At the WC level, SrTiO3 (010) [P21/m] (slab thickness = 7.7 Å) shows a computed E_gap of 3.80 eV. In the lab, bulk SrTiO3 (Pm-3m) shows a band gap of 3.2 eV (bulk).

According to DFT (r2SCAN), a neutral Nb vacancy (VNb) (site 3 of 4) in TaNb7N5 [Amm2] (calculated in a cell of 26 atoms) has an average outward relaxation of the first-neighbor shell around the defect of 0.012 Å and a maximum host-atom displacement of 0.089 Å.

According to r²SCAN+D4, a neutral Zn vacancy (site 1 of 2) in Mg2HgZn2Se5 [Cm] (30-atom cell) (remark: doubtful: the moment doesn't fit the electron count, so bands are partly filled on this k-mesh) has a computed largest gap near EF of 1.124 eV and a computed energy gap between occupied and unoccupied states of 0.000 eV.

According to DFT (LDA), Ni5Al (001) [Pmmn] (slab thickness = 9.9 Å) (remark: doubtful: it includes the strain energy of another functional's geometry) has a γ_surf of 3.07 J/m².

According to r²SCAN+D3(BJ)+SOC, Hf3SnSe6Te2 [Cm] has an electronic density of states near the Fermi level (within about 0.4 eV) of 0.164 states/eV per atom.

At the DFT (r2SCAN) level, Ag2NiCr2Se6 [C2/m] shows an a of 6.271 Å, a lattice constant b of 10.82 Å and a cell length c of 6.913 Å.

According to vdW-DF3-opt1, Se substituting for N in Hf4ZnN2S [P-6m2] (1 in 8) has an electronic density of states near the Fermi level (within about 0.4 eV) of 0.365 states/eV per atom.

At the GAM level, an As substitutional on Sb (AsSb) (next to 1 Co, 1 Rh and 2 Sb) in RhCo3Sb12 [R-3] (substitution level 1/24) shows an energy of substitution of 0.13 eV.

At the DFT (LDA) level, a neutral N interstitial in Y6BiSe5 [C2/m] (36-atom cell, from the pure elements) (remark: doubtful: it includes the strain energy of another functional's geometry) shows a formation enthalpy of -2.21 eV.

According to DFT (LDA), La2PdGa (110) [P4/mmm] (slab thickness = 5.1 Å) has an electronic density of states near the Fermi level (within about 0.2 eV) of 1.175 states/eV per atom.

According to WC, TiPdNiSn (110) [F-43m] (slab thickness = 4.4 Å) has a work function φ of 4.19 eV.

At the r²SCAN+rVV10 level, Mn substituting for Sb (6-fold site) in Sb4Te3 [R-3m] (1 in 28) shows an energy of substitution of -0.98 eV.

According to DFT-PBEsol, a Ga substitutional on Sn (GaSn) in BaCu2SnSe4 [Ama2] (substitution level 1/4) has an energy of substitution of -0.32 eV.

According to DFT (r2SCAN), the (001) surface of NbNi2 [I4/mmm] (3.9 Å film) has a work function φ of 4.91 eV.

According to DFT-PBEsol, CdZn4S2Te3 [R3m] has a K0 of 56 GPa.

According to hybrid DFT (HSE06), a neutral Li interstitial defect (Li_i) in CsMnO6At [P312] (27-atom simulation cell, with respect to the elemental phases) (remark: doubtful: it includes the strain energy of another functional's geometry) has a formation enthalpy of -1.44 eV.

According to DFT (LDA), a Co substitutional on Ni (CoNi) in Ag3Cu2NiSn2 [P-4m2] (substitution level 1/4) (remark: doubtful: it includes the strain energy of another functional's geometry) has an energy of substitution of 0.62 eV.

At the DFT (r2SCAN) level, NiTe (11-20) [R3m] (slab thickness = 10.3 Å) shows an electronic density of states near the Fermi level (within about 0.2 eV) of 0.516 states/eV per atom.

At the WC level, Nb2Ru3Al (110) [P4/mmm] (slab thickness = 6.6 Å) shows a work function φ of 4.36 eV.

According to HSEsol+SOC, SrNiH6 (11-20) [R-3m] (slab thickness = 7.0 Å) has an electron affinity χ of 3.21 eV.

At the DFT (r2SCAN) level, Zr2TiCo6P6 [Fmmm] shows a magnetic moment per atom of 0.27 μB/atom.

According to hybrid DFT (HSE06), ScZr4N4 [I4/m] has an electronic density of states near the Fermi level (within about 0.2 eV) of 0.303 states/eV per atom.

At the hybrid DFT (HSE06) level, Hf substituting for Sc (site 1 of 4) in Sc9ZrIn2 [P4/mmm] (1 in 18) shows an energy of substitution of -0.01 eV.

According to BLYP, a C substitutional on P (CP) in Sr4PSe2 [P21/m] (substitution level 1/4) (remark: doubtful: it includes the strain energy of another functional's geometry) has an energy of substitution of 3.65 eV.